First-principles data

6-coordinate surface site on α-AlF3(01-12), reaction Al* + F* + Hdmae(g) → Al(dmae)* + HF(g) (dmae = 2-dimethylaminoethoxide) at a top Al atom (originally bonded to 6 F), 1.92 nm² surface cell
functional: ωB97M-V//r²SCAN+rVV10
remark: not checked against measurements
ΔE_uptake of the ligand: -1.00 eV

fluorinated m-HfO2(-111), F areal density 18.3 × 10¹⁴ cm⁻², reaction Hf* + F* + Htfac(g) → Hf(tfac)* + HF(g) (tfac = trifluoroacetylacetonate) at a top Hf atom (originally bonded to 6 F; already out on the surface, 6.3 Å from its lattice site), after surface restructuring, in a cell of 1.31 nm²
functional: ωB97M-V//r²SCAN+rVV10
remark: not checked against measurements; the surface has many rebuilt forms, and lower ones may exist; the surface is metastable, as it has a lower form
ΔE_uptake of the ligand: -1.25 eV